Computed values

Within GGA-PBE, tetragonal Fe₁₃Co₃ (P4/mmm, tetragonal) (+3% biaxial strain in the (001) plane, other dimensions held) is found to have a mean distance to the nearest neighbour of 2.513 Å, a shortest distance from Fe to its first shell of neighbours of 2.509 Å and a longest distance from Fe to its first shell of neighbours of 2.526 Å.